Compound  Space group  Method  Result
Sr2Au15Sn2  R-3m  r2SCAN  magnetic moment 0.0 μB per atom
V₂MgO₅  Cmcm, orthorhombic  r2SCAN  shear modulus 41 GPa; Young's modulus 110 GPa